DFT results

gaseous SnHCl⁻ (doublet, anion of: chlorohydridotin) was studied in ωB97X-D3(BJ), where its harmonic wavenumber (mode 1 of 3 in ascending order) equals 265 cm-1, its harmonic wavenumber (mode 2 of 3 in ascending order) equals 554 cm-1 and its harmonic wavenumber (mode 3 of 3 in ascending order) equals 1610 cm-1.
Within rev-vdW-DF2, the band of the antisymmetric N-H stretch of hydrogen-bonded NH2 bonded to Si (6 modes per cell) on β-Si<sub>3</sub>N<sub>4</sub>(10-10) with 4.5 NH<sub>2</sub>/nm² and 4.5 NH/nm² (1.3 nm² cell) (remark: such values missed their lab check in r2SCAN+rVV10) is found to have a harmonic wavenumber (intensity-weighted mean) of 3420 cm-1.
Within PBEsol at r2SCAN's lattice, a vacant C site next to H at an interstitial site in 4H-silicon carbide (P6<sub>3</sub>mc, #186) (4H polytype, charge -1, C1 symmetry, local vibrational mode: the highest of 2, an asymmetric Si-H-Si stretch) (remark: rough, as the stretch pulls hard on its neighbours) is found to have a harmonic wavenumber (96-site cell) of 1594 cm-1.
The band of the Ge-O stretch of O bonded to Ge and Hf (mixed with the Hf-O stretch of O bonded to Ge and Hf; motion of the slab's own bonds; the lower in wavenumber of 2 such; one mode per cell) at the reacting site after the step O-H* + Hf(NMe2)4 → O-Hf(NMe2)3* + HNMe2 on Ge(100)-(2×1), with one OH and one H on each dimer, and every OH on the same side of the row (1.3 nm² cell) was studied in r2SCAN+rVV10 (remark: the product may have lower forms), where its harmonic wavenumber equals 335 cm-1 and its harmonic wavenumber with D in place of H equals 333 cm-1.
A loss peak (mostly the O-H stretch of OH bonded to Hf and Si) in the infrared difference spectrum (after less before, reacting groups only, field normal to the surface, 20 cm-1 line width) of the step Hf-O-H* + SiCl4 → Hf-O-SiCl3* + HCl (earlier: HfCl4 binds at O-H and loses Cl as HCl, then H2O replaces the grafted group's Cl with OH, releasing HCl (three times)) on (101) surface of α-cristobalite SiO<sub>2</sub> with 4.9 Q³ silanols/nm² (1.6 nm² cell) was studied in r2SCAN+rVV10 (remark: such values missed their lab check in r2SCAN+rVV10; the product may have lower forms), where its harmonic wavenumber equals 3689 cm-1.
The band of the umbrella of CH3 bonded to N (2 modes per cell) at the reacting site after the step O-H* + SiMe2(NMe2)2 → O-SiMe2(NMe2)* + HNMe2 on hydroxylated α-Al2O3(0001), with 15.3 bridging OH per nm² (1.4 nm² cell) was studied in r2SCAN+rVV10 (remark: such values missed their lab check in r2SCAN+rVV10; the product may have lower forms), where its harmonic wavenumber (intensity-weighted mean) equals 1434 cm-1 and its harmonic wavenumber with D in place of H equals 1076 cm-1.
The band of the antisymmetric stretch of H bonded to Ge and Si (one mode per cell) at the reacting site after the step Ge2H6(g) → Ge2H5* + H* (at neighbouring atoms of two dimers in one row (bare Si and bare Si)) on clean Si(001)-(2×1) surface (2.4 nm² cell) was studied in r2SCAN+rVV10 (remark: the product may have lower forms), where its harmonic wavenumber equals 1583 cm-1 and its harmonic wavenumber with D in place of H equals 1122 cm-1.
The band of the symmetric Si-H stretch of SiH3 bonded to Si (2 modes per cell) at the reacting site after the step Si2H6(g) → SiH3* + SiH3* (at the two atoms of one dimer (bare Si and bare Si)) on otherwise hydrogen-passivated Si<sub>0.25</sub>Ge<sub>0.75</sub>(001)-2×1 surface (2.5 nm² cell) was studied in rev-vdW-DF2 (remark: the product may have lower forms), where its harmonic wavenumber (intensity-weighted mean) equals 2124 cm-1.